Computed values

a single Ca atom on free-standing graphene with an O-doped divacancy (4 rim C atoms replaced by O) (where it lands) was studied in r2SCAN+rVV10 (remark: this method missed its lab check), where its distance from the sheet's mid-plane equals 0.85 Å.
Within LAK on r2SCAN geometries, an O atom (bonded to 1 In and 2 Ga at 1.86 to 2.13 Å) in In-Ga-Zn oxide (amorphous, 1:3:2 metal atomic ratio) (defect-free, quenched sample 7) (remark: such values missed their lab check; a learned potential made the glass) is found to have a quadrupole coupling C_Q of ¹⁷O of 3.77 MHz.
HF2⁻ attack on a TiF3-OTi(OH)3 cluster representing TiO2 with Ti–O bond rupture in aqueous medium (3 further explicit waters, etchant at 1 mol/L, a path on which the metal first binds the new group) was studied in LC-ωPBE-D3(BJ)/SMD//B3LYP-D4 (remark: this method missed its lab check; the metal has fewer neighbors than in many solids, so may react far more easily than its film; the metal may hold too few waters; ωB97M-V's barriers on metals are below measured ones; forms with a further bridge, which can be much lower, were left out), where its Gibbs energy barrier at 25 °C (largest rise from the reactants or any minimum reached first) equals 40.0 kJ/mol and its log10 of the Eyring rate per bond in s⁻¹ (25 °C, 1 mol/L of etchant) equals 5.8.
Within ωB97M-V/C-PCM//B3LYP-D4, TaO(OH)2–OTaO(OH)2 + H3O⁺(aq) (Ta–O acid hydrolysis, Ta2O5 cluster model) (6 further explicit waters, etchant at 1 mol/L, hydrolysis) (remark: this method missed its lab check; the metal has fewer neighbors than in many solids, so may react far more easily than its film; the metal may hold too few waters; ωB97M-V's barriers on metals are below measured ones; forms with a further bridge, which can be much lower, were left out) is found to have a Gibbs energy barrier at 25 °C (largest rise from the reactants or any minimum reached first) of 130.9 kJ/mol and a log10 of the Eyring rate per bond in s⁻¹ (25 °C, 1 mol/L of etchant) of -10.1.
Within r2SCAN+rVV10, polar orthorhombic (Pca21) ZrO2 with Ca on 3.12% of the cation sites and compensating vacancies on 1.56% of the O sites ((001) film at +1% biaxial strain, one quasi-random Zr31CaO63 cell, uniform polarization reversal through the tetragonal structure) (remark: this method missed its lab check; real films switch at far lower fields) is found to have an intrinsic coercive field from the path's steepest slope (forward) of 7.7 MV/cm and an intrinsic coercive field from the path's steepest slope (backward) of 5.6 MV/cm.
A Ru substitutional on Zn in ZnO (charge +3, spin 1/2, about Cs symmetry, nucleus: Ru with 5 O at 1.77 to 2.08 Å, part of the defect and with the most spin) was studied in HSE, where its net spin on the atom (in its Voronoi cell) equals 0.718 electrons, its net s spin on the atom (in its PAW sphere) equals 0.003 electrons, its net p spin on the atom (in its PAW sphere) equals -0.001 electrons and its net d spin on the atom (in its PAW sphere) equals 0.705 electrons.
In2O3 (cubic, Ia-3) with a substitutional W content of 9.5×10²⁰/cm³ (3.12% of In lattice sites) (periodic array of neutral dopants, site beside 6 O, at the undoped r2SCAN lattice, site symmetry 2, no spin-orbit coupling) was studied in r²SCAN (remark: the same calculation in HSE06 missed its lab check; another form is close in energy, and other methods may prefer it), where its computed change in the band gap (undoped host with as many electrons in jellium) equals -0.020 eV, its rise of the absorption edge (undoped host with as many electrons in jellium) equals 1.206 eV, its optical effective mass (undoped host with as many electrons in jellium) equals 0.388 m_e and its unscreened plasma energy (undoped host with as many electrons in jellium) equals 1.84 eV.
Within ωB97M-V/SMD//B3LYP-D4, the third transition state in the aqueous cleavage of the Si-O bond of SiF2-O in the ring SiF2O(SiH2O)3 (a cluster model of SiO2) by acid hydrolysis with H3O⁺ (3 further explicit waters, etchant at 1 mol/L, associative path; at this point: H transfer) is found to have a Si-O Wiberg bond order (bond to the leaving group) of 0.45, an intrinsic atomic orbital charge on the central Si of 1.98 e and an intrinsic atomic orbital charge on the leaving O of -0.91 e.
the reaction Mo(NH2)F3* → Mo(NH)F3* + H* on Mo/N-terminated β-Mo2N(001) was studied in harmonic transition-state theory on optB88-vdW//rev-vdW-DF2 (remark: the same calculation in rev-vdW-DF2 missed its lab check on barriers; the program warned about an electronic state), where its log10 of the forward rate constant in s⁻¹ (200 °C) equals 2.4, its log10 of the forward rate constant in s⁻¹ (300 °C) equals 4.3, its log10 of the forward rate constant in s⁻¹ (400 °C) equals 5.6 and its log10 of the backward rate constant in s⁻¹ (300 °C, per site at unit coverages) equals 1.6.
the reaction cyclo[CH2CH2CH2CHCH]* → cyclo[CH2CH2CHCHCH]* + H* on Al/Rh-terminated RhAl(110) was studied in RPBE//rev-vdW-DF2, where its activation barrier from the adsorbed reactant equals 0.91 eV and its energy of the transition state relative to the gas-phase reactant equals 0.84 eV.
A Zn atom (bonded to 5 O; 3.53 Å from the defect) at an O vacancy holding one H (charge -1; as H on metal; the missing O was bonded to 3 In and 1 Ga; nearest metals Ga at 1.5 Å, Zn at 1.9 Å, Ga at 2.2 Å, Zn at 3.2 Å and Ga at 3.3 Å) in amorphous InGaZnO4 (a-InGaZnO4) was studied in HSE06 on r2SCAN geometries (remark: such values missed their lab check; a learned potential made the glass; metals trap two of the electrons, and in HSE06 such forms are almost never as stable as charge +1), where its quadrupole coupling C_Q of ⁶⁷Zn equals 28.4 MHz.
gaseous HfEtCl2 (name: dichloro(ethyl)hafnium) was studied in ωB97M-V without VV10//ωB97X-D3(BJ), where its dipole moment equals 1.51 D.
Within rev-vdW-DF2, the CHCHC(O)CHCHC + O → CCHCHC(O)CHC + OH reaction with all species adsorbed on Mo(110) is found to have a C-H distance in the transition state (breaking bond) of 1.58 Å, a H-O distance in the transition state (forming bond) of 1.18 Å, a magnitude of the transition state's imaginary frequency (rigid slab) of 1305 cm-1, a net Bader charge on the adsorbate in the transition state of -3.28 e and a zero-point correction to the forward barrier of -0.09 eV.
Within harmonic transition-state theory on RPBE//rev-vdW-DF2, the reaction MoO2* → MoO* + O* on Si-terminated tetragonal MoSi2(112) precovered with 16.9 Si per nm² (1.24 nm² cell) (remark: the surface itself rearranges; the layer rearranges into a lower form than its reference; the layer has a lower arrangement that the search missed; the barrier may be far too high, as the path may not begin at the reactant's lowest pose; counts from the reactant's rearranged layer; no saddle was found on the path) is found to have a log10 of the forward rate constant in s⁻¹ (200 °C) of -1.2, a log10 of the forward rate constant in s⁻¹ (300 °C) of 1.3, a log10 of the forward rate constant in s⁻¹ (400 °C) of 3.1 and a log10 of the backward rate constant in s⁻¹ (300 °C, per site at unit coverages) of -1.2.
normal O site near the interface of an amorphous SiO2 film on amorphous InGaZnO4 (2.2 Å into the amorphous InGaZnO4 from interface 2, total charge +1, reaction: O-H → H on another O, sought towards the channel's middle) was studied in r2SCAN + harmonic transition-state theory (remark: one path at one site in one model; the products have a lower arrangement; only H's modes are counted; no tunnelling; not checked against measurements), where its kinetic isotope effect on the reverse rate, hydrogen over deuterium (at 125 °C) equals 3.7 and its kinetic isotope effect on the reverse rate, hydrogen over deuterium (at 400 °C) equals 2.4.
Within r2SCAN+rVV10, polar orthorhombic (Pca21) HfO2 with Ca on 3.12% of the cation sites and compensating vacancies on 1.56% of the O sites ((001) film at 0% biaxial strain, one quasi-random Hf31CaO63 cell, uniform polarization reversal with oxygen crossing the cation planes, through Pbcm) is found to have a mean travel of the anions relative to the cations of 0.693 Å and an effective charge of an anion over its travel of -2.02 e.
Within GGA-PBEsol, an individual Ru adatom on Cu(100) in the presence of 0.25 ML of coadsorbed I (remark: the same calculation in r2SCAN+rVV10 missed its lab check on metal adatoms; the added element's arrangement is assumed) is found to have an adsorption energy from the free atom (negative if bound) of -4.913 eV.
Within DD-PBE0 on HSE06 geometries, a C vacancy complexed with a Ge substitutional on Si in 4H-SiC (4H polytype, charge -1, spin 1/2, on the hexagonal site of C and the hexagonal site of Si, about C1 symmetry, nucleus: Si with 3 C at 1.89 to 2.00 Å and 1 Si at 2.56 Å, 3.07 Å from the atom with the most spin) (remark: the isotropic part lacks core polarization) is found to have an isotropic ²⁹Si hyperfine coupling a of -44.4 MHz and an axial ²⁹Si hyperfine coupling b (A∥ = a + 2b) of -4.82 MHz.
Within transition-state theory on r2SCAN+rVV10, the reaction [CH3S]* + MoCl5 → Cl* + [CH3S]MoCl4* at a full inhibitor layer of methanethiol (bound by MeSH → CH3S* + ½ H2; 8.1 per nm²) on clean (110) facet of W (1.48 nm² cell, gas at 10 Pa) (remark: not checked against measurements; a lower path may exist; each molecule is taken to wait as the bound ion; from a constrained structure, not a true saddle; with estimated vibrations) is found to have a log10 of the reaction probability per collision (400 °C) of -5.9.
one In atom on free-standing single-layer h-BN from which one hexagonal ring of six atoms is removed was studied in rev-vdW-DF2 on r2SCAN+rVV10 geometries (remark: the same calculation in r2SCAN+rVV10 missed its lab check), where its binding energy (at its deepest site, against the free atom, positive if bound) equals 4.09 eV and its energy relative to an adatom on the pristine sheet (at its deepest site) equals -3.80 eV.
Within PBE0-D3(BJ)//ωB97X-D3(BJ), the reactant complex of the gas-phase protolysis Ir(acac)(CO)2 + HCOOH → Ir(HCOO)(CO)2 + Hacac (singlet; Hacac: acetylacetone (enol), acac: acetylacetonate) (remark: not checked against measurements) is found to have an enthalpy at 298 K relative to the separated reactants of -29.9 kJ/mol.
Within harmonic transition-state theory on RPBE//rev-vdW-DF2, the surface dissociation step AlH2(CH2CHCH2)* + * → AlH(CH2CHCH2)* + H* on Al/Ir-terminated IrAl(110) is found to have a log10 of the backward rate constant in s⁻¹ (300 °C, per site at unit coverages) of 13.1 and a log10 of the reaction probability per collision from the gas (300 °C) of 0.0.
Within RPBE, MnP-type NiSi with Ti substituted on Ni sites at the (110) twin boundary (one solute atom per 0.68 nm²) (remark: not checked against measurements; the fracture surfaces are metastable) is found to have a Rice-Wang change in the work of separation per solute atom (negative if embrittling) (solute left where the cleavage finds it) of 0.07 eV.
Within r2SCAN with spin–orbit coupling + Boltzmann transport with a constant mean free path, NbO (Pm-3m) (r2SCAN structure) (remark: not checked against measurements) is found to have a transverse orbital magnetoresistance Δρ/ρ (averaged over three axes, with field times mean free path at 100 T nm) of 1.1 %, a transverse orbital magnetoresistance Δρ/ρ (averaged over three axes, with field times mean free path at 1000 T nm) of 32 %, a longitudinal orbital magnetoresistance Δρ/ρ (averaged over three axes, with field times mean free path at 100 T nm) of 0.65 % and a longitudinal orbital magnetoresistance Δρ/ρ (averaged over three axes, with field times mean free path at 1000 T nm) of 19 %.